DFT results

We ran r2SCAN+rVV10 with HSE06 band edges on Nb_Mg in ordered Mg0.75Cd0.25Te (P-43m, no. 215) (an ordered alloy, in the growth that favours it most, with chemical potentials relative to the elements of -0.17 eV for Nb and -1.2 eV for Mg) (remark: not checked against measurements) and found that its formation energy with Fermi level at valence band top (charge +2) is 0.10 eV, its formation energy with Fermi level at valence band top (charge +1) is 0.49 eV, its formation energy with Fermi level at valence band top (charge 0) is 2.47 eV, its formation energy with Fermi level at valence band top (charge -1) is 5.27 eV, its formation energy with Fermi level at valence band top (charge -2) is 8.56 eV and its formation energy with Fermi level in mid gap is 1.87 eV.
We ran r2SCAN with HSE06 band edges + a polaron self-interaction correction on Au_Zn in ordered Mg0.125Zn0.875Se (F-43m, no. 216) (an ordered alloy, on the 4b site with 4 Se neighbours at a mean 2.47 Å, in the growth that favours it most, with chemical potentials relative to the elements of -0.23 eV for Au and -1.67 eV for Zn) (remark: not checked against measurements) and found that its formation energy with Fermi level at valence band top (charge 0) is 1.13 eV.
When Br on O's site in ferroelectric LiTaO3 (R3c) (with the pure elements as reservoirs) is calculated with HSE06 (remark: an unsure finite-size correction; not checked against measurements), the formation energy with Fermi level at valence band top (charge +5) is -4.41 eV.
We ran HSE06 on Cl_i in orthorhombic antimony triselenide (with the pure elements as reservoirs) (remark: a lower state may be missing; not checked against measurements) and found that its formation energy with Fermi level at valence band top (charge -1) is 1.04 eV.
When La_C in Si2CN4 (silicon carbodiimide nitride) (Aea2, no. 41) (with chemical potentials relative to the elements of -5.03 eV for La and 0 eV for C) is calculated with r2SCAN with HSE06 band edges (remark: the host itself is unstable; the chemical potentials are unsure; not converged with the cell's size; not checked against measurements), the formation energy with Fermi level at valence band top (charge +1) is 3.62 eV, the formation energy with Fermi level at valence band top (charge -1) is 8.05 eV and the formation energy with Fermi level at valence band top (charge -2) is 12.59 eV.
When Se_S in 1T-hafnium disulfide (in the growth that favours it most, with chemical potentials relative to the elements of 0 eV for Se and -0.39 eV for S) is calculated with r2SCAN+rVV10 with HSE06 band edges (remark: not checked against measurements), the formation energy with Fermi level at valence band top (charge +2) is 0.98 eV, the formation energy with Fermi level at valence band top (charge 0) is 0.02 eV and the formation energy with Fermi level in mid gap is 0.02 eV.
We ran r2SCAN+rVV10 with HSE06 band edges on C_Se in cristobalite-like germanium diselenide (I-42d, no. 122) (in the growth that favours it most, with chemical potentials relative to the elements of 0 eV for C and -0.42 eV for Se) (remark: not checked against measurements) and found that its formation energy with Fermi level at valence band top (charge +2) is 3.35 eV and its formation energy with Fermi level at valence band top (charge +1) is 3.50 eV.
We ran r2SCAN with HSE06 band edges on B_Al in ordered AlSb0.125As0.875 (F-43m, no. 216) (an ordered alloy, on the 16e site with 3 As + 1 Sb neighbours at a mean 2.49 Å, in the growth that favours it most, with chemical potentials relative to the elements of -0.12 eV for B and -0.54 eV for Al) (remark: not checked against measurements) and found that its formation energy with Fermi level at valence band top (charge 0) is 1.52 eV and its formation energy with Fermi level in mid gap is 1.52 eV.
When Pt_As in monoclinic arsenic selenide (P21/c, no. 14) (on the 4e site with 3 Se neighbours at a mean 2.42 Å, in the growth that favours it most, with chemical potentials relative to the elements of -1.24 eV for Pt and -0.28 eV for As) is calculated with r2SCAN+rVV10 with HSE06 band edges (remark: not checked against measurements), the formation energy with Fermi level at valence band top (charge +3) is 2.03 eV, the formation energy with Fermi level at valence band top (charge +1) is 1.43 eV, the formation energy with Fermi level at valence band top (charge 0) is 1.98 eV, the formation energy with Fermi level at valence band top (charge -1) is 3.21 eV, the formation energy with Fermi level at valence band top (charge -2) is 4.80 eV and the formation energy with Fermi level at valence band top (charge -3) is 6.30 eV.
When Ca_In in ordered In0.25Al0.75As (P-43m, no. 215) (an ordered alloy, in the growth that favours it most, with chemical potentials relative to the elements of -2.56 eV for Ca and -0.74 eV for In) is calculated with r2SCAN with HSE06 band edges (remark: not checked against measurements), the formation energy with Fermi level at valence band top (charge -1) is 2.71 eV and the formation energy with Fermi level in mid gap is 1.63 eV.
We ran r2SCAN with HSE06 band edges on Pt_Al in ordered Ga0.25Al0.75P (P-43m, no. 215) (an ordered alloy, in the growth that favours it most, with chemical potentials relative to the elements of -1.29 eV for Pt and -0.95 eV for Al) (remark: an unsure finite-size correction; not checked against measurements) and found that its formation energy with Fermi level at valence band top (charge -3) is 8.70 eV.
We ran r2SCAN+rVV10 with HSE06 band edges on Ge_Mo in 2H-molybdenum ditelluride (P63/mmc, no. 194) (in the growth that favours it most, with chemical potentials relative to the elements of -0.13 eV for Ge and -0.92 eV for Mo) (remark: not checked against measurements) and found that its formation energy with Fermi level at valence band top (charge +2) is 1.83 eV, its formation energy with Fermi level at valence band top (charge +1) is 1.99 eV, its formation energy with Fermi level at valence band top (charge -1) is 2.97 eV and its formation energy with Fermi level at valence band top (charge -2) is 4.04 eV.
When Pd_i in sphalerite (zinc sulphide) (in the growth that favours it most, with chemical potentials relative to the elements of -0.14 eV for Pd) is calculated with r2SCAN with HSE06 band edges (remark: a lower state may be missing; not checked against measurements), the formation energy with Fermi level at valence band top (charge +2) is 0.90 eV, the formation energy with Fermi level at valence band top (charge +1) is 1.14 eV, the formation energy with Fermi level at valence band top (charge 0) is 2.07 eV and the formation energy with Fermi level in mid gap is 2.07 eV.
We ran r2SCAN with HSE06 band edges on Re_B in zinc-blende boron phosphide (in the growth that favours it most, with chemical potentials relative to the elements of -0.38 eV for Re and -0.49 eV for B) (remark: not checked against measurements) and found that its formation energy with Fermi level at valence band top (charge +1) is 3.90 eV, its formation energy with Fermi level at valence band top (charge 0) is 4.04 eV, its formation energy with Fermi level at valence band top (charge -1) is 6.17 eV, its formation energy with Fermi level at valence band top (charge -2) is 8.56 eV and its formation energy with Fermi level in mid gap is 4.04 eV.
When Re on Mg's site in MgZn3Se4 (P-43m) (an ordered alloy, with chemical potentials relative to the elements of 0 eV for Re and 0 eV for Mg) is calculated with r2SCAN with HSE06 band edges (remark: not checked against measurements), the formation energy with Fermi level at valence band top (charge +2) is 3.27 eV, the formation energy with Fermi level at valence band top (charge +1) is 4.06 eV, the formation energy with Fermi level at valence band top (charge 0) is 5.92 eV, the formation energy with Fermi level at valence band top (charge -1) is 8.67 eV, the formation energy with Fermi level at valence band top (charge -2) is 12.05 eV and the formation energy with Fermi level in mid gap is 5.38 eV.
When Co_i in stibnite (antimony sulfide) (with the pure elements as reservoirs) is calculated with HSE06 (remark: a lower state may be missing; an unsure finite-size correction; a hybrid suits this metal reservoir poorly; not checked against measurements), the formation energy with Fermi level at valence band top (charge -5) is 7.98 eV.
When Sr_Al in ordered In0.75Al0.25As (P-43m, no. 215) (an ordered alloy, in the growth that favours it most, with chemical potentials relative to the elements of -2.61 eV for Sr and -1.1 eV for Al) is calculated with r2SCAN+rVV10 with HSE06 band edges (remark: not converged with the cell's size; not checked against measurements), the formation energy with Fermi level at valence band top (charge -1) is 2.68 eV and the formation energy with Fermi level in mid gap is 2.17 eV.
When Re_Al in YAG (YAG) (Ia-3d, no. 230) (on the 16a site with 6 O neighbours at a mean 1.92 Å, with the pure elements as reservoirs) is calculated with HSE06 (remark: a hybrid suits this metal reservoir poorly; not checked against measurements), the formation energy with Fermi level at valence band top (charge 0) is 6.88 eV, the formation energy with Fermi level at valence band top (charge -1) is 12.51 eV and the formation energy with Fermi level at valence band top (charge -2) is 18.20 eV.
When interstitial Pt in rutile MgF2 (P42/mnm) (in the growth that favours it most, with chemical potentials relative to the elements of 0 eV for Pt) is calculated with r2SCAN with HSE06 band edges (remark: a lower state may be missing; an unsure finite-size correction; not checked against measurements), the formation energy with Fermi level at valence band top (charge +4) is -4.76 eV, the formation energy with Fermi level at valence band top (charge +3) is -3.69 eV and the formation energy with Fermi level at valence band top (charge +2) is -1.73 eV.
When Ag_In in ordered In0.5Al0.5P (P-4m2, no. 115) (in the growth that favours it most, with chemical potentials relative to the elements of 0 eV for Ag and -0.68 eV for In) is calculated with r2SCAN with HSE06 band edges + a polaron self-interaction correction (remark: not checked against measurements), the formation energy with Fermi level at valence band top (charge -1) is 2.64 eV and the formation energy with Fermi level in mid gap is 1.51 eV.
We ran r2SCAN with HSE06 band edges on Mn_i in luzonite Ga0.75Al0.25As (P-43m, no. 215) (an ordered alloy, in the growth that favours it most, with chemical potentials relative to the elements of -0.37 eV for Mn) (remark: a lower state may be missing; not checked against measurements) and found that its formation energy with Fermi level at valence band top (charge +2) is 0.37 eV, its formation energy with Fermi level at valence band top (charge +1) is 1.42 eV, its formation energy with Fermi level at valence band top (charge 0) is 2.91 eV, its formation energy with Fermi level at valence band top (charge -1) is 5.01 eV and its formation energy with Fermi level in mid gap is 2.04 eV.
We ran r2SCAN+rVV10 with HSE06 band edges + a hydrogenic model with r2SCAN's band mass on Bi_Se in rock-salt lead selenide (Fm-3m, no. 225) (in the growth that favours it most, with chemical potentials relative to the elements of 0 eV for Bi and -1.33 eV for Se) (remark: not checked against measurements) and found that its formation energy with Fermi level at valence band top (charge 0) is 1.12 eV.
We ran r2SCAN with HSE06 band edges on Be on Zr's site in ZrSiO4 (I41/amd) (in the growth that favours it most, with chemical potentials relative to the elements of -4.91 eV for Be and -9.29 eV for Zr) (remark: not checked against measurements) and found that its formation energy with Fermi level at valence band top (charge +2) is 4.38 eV, its formation energy with Fermi level at valence band top (charge +1) is 5.61 eV, its formation energy with Fermi level at valence band top (charge 0) is 6.45 eV, its formation energy with Fermi level at valence band top (charge -2) is 9.28 eV and its formation energy with Fermi level in mid gap is 2.83 eV.
When Co_Ba in rhombohedral BTO (in the growth that favours it most, with chemical potentials relative to the elements of 0 eV for Co and -4.46 eV for Ba) is calculated with r2SCAN with HSE06 band edges (remark: not checked against measurements), the formation energy with Fermi level at valence band top (charge +3) is -0.81 eV, the formation energy with Fermi level at valence band top (charge +2) is -1.24 eV, the formation energy with Fermi level at valence band top (charge 0) is 1.69 eV and the formation energy with Fermi level at valence band top (charge -1) is 5.08 eV.